When the etch step (*Si)2(*SiCl)SiCl + HCl(g) → (*Si)2SiCl2 + *SiHCl (HCl breaking the Si-Si dimer bond; biaxially strained by -2%) on Cl/Si(100)-(2×1) with Cl-Si-Si-Cl dimers (A_cell = 1.14 nm²) is calculated with HSE06-D3(BJ)//r2SCAN+rVV10 (remark: not checked against measurements), the binding energy of the reactant to the surface (negative if bound) is -0.17 eV and the product energy relative to the separated reactants is 0.16 eV.